DFT results

formula  case  functional  remark  harmonic O-H stretch wavenumber [cm-1]  O-H bond length [Å]  Bader charge of H [e]
H interstitial in low-density amorphous InGaZnO$_4$ (5.53 g/cm³)  +1 charge state, Ga–OH–In hydroxyl, d(Ga–O) = 2.03 Å, d(In–O) = 2.08 Å, d(H···O) = 2.05 Å to the next O  r²SCAN  a learned potential made the glass; this method's wavenumbers just missed their lab check  3466  0.981  0.61